ωB97M-V//r²SCAN+rVV10 predicts that the reaction Al* + F* + iPrOH(g) → Al(OiPr)* + HF(g) at a top Al atom (originally bonded to 3 O and 3 F) on F-terminated α-Al₂O₃(0001) (15.3 F/nm²) (1.37 nm² surface cell) (remark: not checked against measurements) has a ligand uptake energy (negative = exothermic) of 0.15 eV.
r²SCAN+rVV10 + harmonic transition-state theory on rescaled r²SCAN geometries and vibrations predicts that interstitial H (Hᵢ) diffusion in RuO₂ (ruthenium(IV) oxide) (space group P4₂/mnm) (without tunneling correction, parallel to [001] (fastest direction), H₂ pressure of 1 bar, dilute-solution approximation, ignoring compound precipitation) (remark: not checked against measurements; run without spin, though r2SCAN would give the crystal moments; beyond the dilute limit, so only a formal value) has a base-10 logarithm of the permeability in atoms per meter per second at 100 °C of 10.9.
scalar-relativistic MP2 predicts that the Y + Y system (two neutral atoms in free space) (lowest electronic state found, relative to the separated-atom limit) (remark: not checked against measurements) has an interaction energy ΔE_int at 1.6 Å of 17.73 eV, an interaction energy ΔE_int at 1.8 Å of 7.149 eV, an interaction energy ΔE_int at 2 Å of 2.108 eV, an interaction energy ΔE_int at 2.2 Å of 0.056 eV, an interaction energy ΔE_int at 2.4 Å of -0.633 eV and an interaction energy ΔE_int at 2.6 Å of -0.870 eV.
r²SCAN with a full core hole predicts that an O atom (neighbours Ga at 1.96 Å (which has 4 O), Ga at 2.00 Å (4 O), Ga at 2.02 Å (5 O), In at 2.17 Å (5 O); 2.41 Å from the defect) at an O vacancy (charge +2; the missing O was bonded to 1 In, 2 Ga and 1 Zn; nearest metals In at 2.3 Å, Zn at 2.3 Å, Ga at 2.4 Å, Ga at 2.7 Å and Ga at 2.9 Å) in amorphous InGaZnO₄ (broadened by 1 eV, energy scale aligned to the experimental peak of ZnO) (remark: not checked against measurements; a learned potential made the glass; includes a lasting rearrangement of the glass) has an oxygen K-edge photoabsorption cross section at peak 1 of 3 of 1.41 Mb, a X-ray absorption cross-section σ at the 2nd of 3 O K-edge peaks of 0.89 Mb and an O K-edge NEXAFS cross section at the 3rd of 3 maxima of 0.40 Mb.
r²SCAN+rVV10//rev-vdW-DF2 gives the elementary step MoCl₅* + * → MoCl₄* + Cl* on Mo(321) (remark: the same calculation in rev-vdW-DF2 missed its lab check; the saddle has no imaginary mode on a rigid slab; it probably has a faster way to split; the saddle is mainly another motion than the bond's breaking; further bonds break past the saddle; the top lies below the separated reactants or products) an Ea from the adsorbed reactant of -0.01 eV and a transition-state energy referenced to the vapour-phase reactant of -7.65 eV.
PBEsol on r²SCAN geometries predicts that the inversion boundary (IDB* model) with (101̄0) boundary plane in CdS (cadmium sulphide) (space group P6₃mc) (with lateral offset from the ideal structure, compressive in-plane strain of 2% along both axes) (remark: not checked against measurements) has a fault energy per unit area of 120 mJ/m².
RPBE//rev-vdW-DF2 predicts that CH₃CH₂CHC* dissociation to CH₃CHCHC* + H* over Si-terminated TiSi(210) (lattice constants b < c < a) has an Ea from the adsorbed reactant of 0.45 eV.
RPBE//rev-vdW-DF2 predicts that the reaction Si(CH3)(OC(CH3)(CHC(CH3)(O)))* → acac* + SiCH3* on Co(0001) (acac: acetylacetonate) (remark: not checked against measurements) has a surface reaction energy ΔE, each adsorbate in its own cell of 0.04 eV.
HSE06 on r²SCAN+rVV10 geometries predicts that the 8-formula-unit BaTiO₃ perovskite supercell with 5 Sn substituted for Ti (quasi-random site occupation (one cell), zero-stress geometry) (remark: not checked against measurements) has an excess energy over a mechanical mixture of 0.375 perovskite BaTiO₃ and 0.625 perovskite BaSnO₃ of -0.3 meV per formula unit.
ωB97M-V//ωB97X-D3(BJ) predicts that the gas-phase dissociation Mo(CO)(PMe3)⁺ → Mo(CO) + PMe3⁺ (remark: not checked against measurements) has a dissociation energy (T = 0 K) of 4.02 eV.
harmonic transition-state theory on r²SCAN+rVV10//rev-vdW-DF2 gives the elementary step SiH₂F* + * → SiHF* + H* on Ir(211) (remark: the same calculation in rev-vdW-DF2 missed its lab check on barriers; a pose with a barely broken bond is lower; the saddle is mainly another motion than the bond's breaking) a log10 of the forward rate coefficient in s⁻¹ at 200 °C of 11.6, a log10 of the forward rate coefficient in s⁻¹ at 300 °C of 11.9 and a log10 of the forward rate coefficient in s⁻¹ at 400 °C of 12.1.
r²SCAN-D4//ωB97X-D3(BJ) predicts that the gas-phase dissociative ionization e⁻ + Mo(EtCp)(CO)2(NO) → Mo(CO)2(NO) + EtCp⁺ + 2 e⁻ (remark: not checked against measurements; the double hybrid and the other functionals disagree; a ground state's spin is unsure) has a thermochemical reaction threshold ΔE(0 K) of 12.55 eV.
r²SCAN on r²SCAN+rVV10 geometries predicts that a Si atom (in C2H6Si; bonded to 2 C, and to 2 O of the surface) of the adsorbed product of the step O-H* + O-SiMe2(NMe2)* → (O)2SiMe2* + HNMe2 (earlier: SiMe2(NMe2)2 binds at O-H and loses NMe2 as HNMe2) on a-SiO₂ (4.1 OH/nm²) (surface coverage 0.69 nm⁻²) (remark: one small patch, and a learned potential made the glass; the surface is metastable, as it has a lower form; the product may have lower forms) has a ground-state QTAIM charge of Si of 3.00 e, a final-state Bader charge of Si, including the core-hole charge of 2.57 e and an increase in the adsorbate's Bader electron population with the core hole (an overestimate of the charge transfer) of 0.38.
transition-state theory on r²SCAN+rVV10 predicts that tetrakis(dimethylamido)hafnium adsorbed on a full inhibitor layer of (diethylamino)trimethylsilane (bound by SiMe3(NEt2) + H* → SiC3H9* + C4H11N; 2.5 per nm²) on a-HfO₂ (6.7 OH/nm²) (1.19 nm² supercell) (remark: not checked against measurements; one patch of a glass that a learned potential made; with estimated vibrations) has an Arrhenius desorption activation energy of the intact molecule at 250 °C of 0.77 eV, a lg(A/s⁻¹) for desorption of the undissociated molecule, T = 250 °C of 19.1, a log10 of the rate coefficient for molecular desorption in s⁻¹ at 150 °C of 9.9, a log10 of the rate coefficient for molecular desorption in s⁻¹ at 250 °C of 11.7 and a log10 of the rate coefficient for molecular desorption in s⁻¹ at 350 °C of 12.9.
ωB97M-V/SMD//B3LYP-D4 predicts that aqueous-phase silicon–nitrogen bond hydrolysis assisted by H₃PO₄ in silicon nitride modeled as the Si(OH)₃-NHSiH₃ cluster (explicit solvation by 3 further H2O, 1 mol dm⁻³ etchant, by an associative mechanism) (remark: this method missed its lab check) has a G_rel of the reactant complex (RC) at 25 °C, with the infinitely separated reactants set to zero of 19.1 kJ mol⁻¹, a free energy of the Si–O bond-forming transition state TS1 relative to the isolated reactants at 25 °C of 40.7 kJ mol⁻¹, a G_rel of the 1st intermediate (adduct, T = 25 °C, referenced to separated reactants) of 28.7 kJ mol⁻¹, a relative Gibbs energy of the adduct INT2 (25 °C, separated reactants as zero) of 25.1 kJ mol⁻¹, a relative Gibbs energy of TS3 (Si-N scission, 25 °C, separated reactants = 0) of 30.3 kJ mol⁻¹ and a relative Gibbs energy of the post-reaction complex (25 °C, separated reactants as zero) of -18.4 kJ mol⁻¹.
optB88-vdW//rev-vdW-DF2 gives the reaction 2 RuAl(s) + Ru(chd)(CO)3(g) → Al2O3(s) + 3 Ru(s) + 7 C(s) + 2 CH4(g) (chd: 1,3-cyclohexadiene) (remark: this method missed its lab check, putting depositions too far uphill) a reaction energy (electronic) of -11.87 eV, a Gibbs reaction energy at 200 °C, all gases at 1 bar each of -11.71 eV, a Gibbs reaction energy at 300 °C, all gases at 1 bar each of -11.66 eV and a Gibbs reaction energy at 400 °C, all gases at 1 bar each of -11.59 eV.
harmonic transition-state theory on optB88-vdW//rev-vdW-DF2 gives Si₂H₆* dissociation to SiH₃SiH₂* + H* over Cl-precovered (10.3 nm⁻²), Si-terminated C54-TiSi₂(111) (surface cell area 1.36 nm²) (remark: the same calculation in rev-vdW-DF2 missed its lab check on clean surfaces' barriers; the layer has a lower arrangement that the search missed; the barrier may be too high, as the path starts above the reactants' lowest state; the surface itself rearranges; counts from the reactant's rearranged layer; the top may be too high, as its layer is in a higher form than the reactant's; may include a further rebuilding of the surface) a log10 of the probability of reaction per impinging gas molecule at 300 °C, provided the layer does not block it of -14.4.
rev-vdW-DF2 predicts that Sb in place of one Al atom in the top plane of the Al/Rh-terminated RhAl(110) surface (remark: this method missed its lab check on pure metals) has an energy change on replacing one aluminum atom with antimony drawn from gaseous SbH₃ less 3/2 H₂, the removed atom going to solid aluminum of -1.51 eV and a segregation energy E_seg with respect to the same type of site at a depth of 4.3 Å (negative if this site is favoured) of -2.84 eV.
DFT (r2SCAN) predicts that O in an interstitial position (Oᵢ) in CuAu-I ordered In₀.₅Ga₀.₅As (alloy with ordered site occupancies, in the most stable geometry found along its diffusion pathway) (remark: a rival form or path lies close; not checked against measurements) has a defect relaxation volume for q = 0 of 13.4 Å^3.
DFT (PBEsol) predicts that titanium at the Σ9 (114)[11̄0] symmetric tilt grain boundary in fcc copper (solute concentration at the boundary of 1 atom/1.08 nm²) (remark: the same calculation in r2SCAN missed its lab check) has a ΔE_seg for the most stable segregation site, bulk Cu substitutional reference (negative = attractive) of -0.41 eV.
r²SCAN on HSE06 geometries predicts that the O–Si complex (Oᵢ–Si_In) in c-indium(III) oxide (charge 0, spin 1/2, on the In site with 6 O at a mean 2.19 Å, about C1 symmetry, nucleus: O with 3 In at 2.07 to 2.25 Å and 1 O at 2.09 Å, part of the defect and with the most spin) (remark: this charge is never the stable one; in a test radical the isotropic part was over 25% off the all-electron value) has a ¹⁷O hyperfine coupling (Axx + Ayy + Azz)/3 of -96.3 MHz and a uniaxial hyperfine constant b of the oxygen-17 nucleus (A∥ = a + 2b) of -105 MHz.
harmonic transition-state theory on optB88-vdW//rev-vdW-DF2 predicts that the reaction RhCl(CO)2* → RhCl(CO)* + CO* on Rh(111) precovered with 6.0 Cl per nm² (1.01 nm² cell) (remark: the same calculation in rev-vdW-DF2 missed its lab check on clean surfaces' barriers; any barrier to entering the layer is left out; may be too fast, as any rise to the separated fragments isn't counted) has a log10 of the probability of reaction per impinging gas molecule at 300 °C, provided the layer does not block it of 0.0.
detailed balance with unit sticking on rev-vdW-DF2 predicts that N2 adsorbed on Pt(111) (remark: this method missed its lab check on binding energies) has a log10 k_des (s⁻¹) at 200 °C of 12.4, a log10 k_des (s⁻¹) at 300 °C of 12.8 and a log10 k_des (s⁻¹) at 400 °C of 13.1.
DFT (LDA) gives an α-In₂Se₃/α-In₂Se₃ bilayer (top layer fourfold side down, bottom layer fourfold side up) undergoing interlayer translation from AcBbA BcCaB to AcBbA CaAbC (under +4% biaxial strain, stacking listed bottom to top, anions in uppercase) (remark: not checked against measurements) a shear domain wall energy (Frenkel-Kontorova model) of 0.744 eV/nm, a tensile domain wall energy γDW from the Frenkel-Kontorova model of 1.317 eV/nm and a tensile domain wall width (Frenkel-Kontorova model) of 4.81 nm.